DFT results

crystal, symmetry, theory, result
tetragonal PdSr4, "I4/mmm, no. 139", r2SCAN+rVV10, average Sr Bader charge 0.66 e; average Pd Bader charge -2.64 e
monoclinic CeNa2O6Sr3, "C2/m, no. 12", r²SCAN, average Na Bader charge 0.86 e; average Sr Bader charge 1.53 e; average Ce Bader charge 2.26 e; average O Bader charge -1.43 e
triclinic As2CuFe2H2O10, "P-1, no. 2", r2SCAN+U, average Cu Bader charge 1.29 e; average Fe Bader charge 2.02 e; average H Bader charge 0.63 e; average As Bader charge 2.87 e; average O Bader charge -1.23 e
monoclinic MoPt6V, "C2/m, no. 12", r²SCAN, average V Bader charge 1.40 e; average Mo Bader charge 1.29 e; average Pt Bader charge -0.45 e